compound  symmetry  method  result
PbCd2Ni2O6  C2/m  HSE  computed band gap E_g 1.58 eV
Ba8CaB6N12  Pm-3m  r²SCAN  B/G 2.35; longitudinal acoustic velocity 4.84 km/s; shear wave velocity 2.52 km/s; mean acoustic wave velocity 2.82 km/s; characteristic Debye temperature Θ 319 K; theoretical minimum κ_L 0.79 W/m·K